CsLuNiO3 (Cmcm, orthorhombic) | r²SCAN+U | mean atomic volume: 17.5 Å^3/atom
Ra2ScOsO6 (Fm-3m, cubic) | r2SCAN | mean atomic volume: 14.1 Å^3/atom
Li2HgSiTe4 (I-42m) | r²SCAN+rVV10 | mean atomic volume: 29.9 Å^3/atom
Rb2IrCl6 (Fm-3m) | r²SCAN+rVV10 | mean atomic volume: 25.9 Å^3/atom
MnZr6I12 (R-3) | r²SCAN+rVV10 | mean atomic volume: 33.7 Å^3/atom
Mg5AuIn (P4/mmm, tetragonal) | r2SCAN | mean atomic volume: 21.6 Å^3/atom
Sc2Pt2SbAs (Pm, monoclinic) | r2SCAN | mean atomic volume: 20.3 Å^3/atom
PdTeBrCl (P-1, triclinic) | r²SCAN+rVV10 | mean atomic volume: 25.5 Å^3/atom